DFT results

1. W$_2$TaReS$_8$ (space group P$\bar{6}$m2), ε_[11$\bar{2}$0] = +1%, uniaxial: PBE+D3(BJ) atomic volume 17.8 Å³/atom
2. ScBa2TaO6 (space group P4/mmm), P4/mmm order with 67% unlike pairs: r2SCAN atomic volume 14.1 Å³/atom